Compound; Space group; System; Method; Remark; Static dielectric constant; measured
trigonal K2GeF6; -; +1% uniaxial strain along [0001], other dimensions held; GGA-PBEsol; -; 8; -
LiInO2; P4/nmm; -0.75% biaxial strain in the (001) plane; PBE+D3(BJ); doubtful; 43; -
wurtzite ZnO; -; at 5 GPa; GGA-PBE; doubtful; 10; ZnO (P63mc) at ambient pressure: static permittivity 8.8 (298 K)
orthorhombic BC2N; P2221, No. 17; -1.6% biaxial strain in the (010) plane; GGA-PBEsol; -; 7; -
orthorhombic ScInN2; Pmn21, No. 31; -; r2SCAN+D3(BJ); -; 12; -
PbClBr; P4/nmm; -; DFT-LDA; -; 26; -
rocksalt KI; -; -1.5% uniaxial strain along [110], other dimensions held; GGA-PBEsol; -; 5; unstrained KI (Fm-3m): static permittivity 4.94 (at 1 MHz)
Al2PAs; P3m1; -3% uniaxial strain along [0001]; GGA-PBEsol; -; 11; -
tetragonal CdZnSe2; P-4m2, No. 115; -; GGA-PBE; doubtful; 12; -
B1 AlN; -; +2% biaxial strain in the (111) plane, other dimensions held; GGA-PBEsol; -; 21; unstrained AlN (wurtzite, P63mc): static permittivity 8.5 (300 K)
ScGaAl2O6; R3; -; GGA-PBE; -; 16; -
NaCl-type SrTe; -; -; GGA-PBEsol; -; 11; -